With transition-state theory on r²SCAN+rVV10 (no better than guessing on published processes), we obtain for the initial uptake of bis(ethylcyclopentadienyl)ruthenium after the inhibitor pyrrole (100 Pa; a layer with a one-molecule gap in each cell wherever it stays) on pristine Cu(111) against a methylated amorphous SiO2 model of SiOCH bearing 2.8 Si-CH3 and 1.4 OH groups per nm² (precursor at 10 Pa) (remark: this method missed its lab check on sticking probabilities; first steps on ideal surfaces, not a film's selectivity; one patch of a glass that a learned potential made; the limits are for a further step that takes 1 s or no time; the slab may have a lower form; this approach missed its lab check on selectivity; uptake on Cu(111) is rough; uptake on SiOCH may be too high) a lower limit of log10 of the uptake rate on Cu(111) over that on SiOCH (150 °C) of 9.0 and a upper limit of log10 of the uptake rate on Cu(111) over that on SiOCH (150 °C) of 12.9.
Calculations on interstitial He in fcc iridium (#225) (in the lowest form on its migration path) with r2SCAN meta-GGA (remark: the same calculation in PBEsol missed its lab check) yield a lowest principal value of the elastic dipole (positive if it expands the crystal) of 12.0 eV, a middle principal value of the elastic dipole (positive if it expands the crystal) of 17.0 eV and a highest principal value of the elastic dipole (positive if it expands the crystal) of 24.0 eV.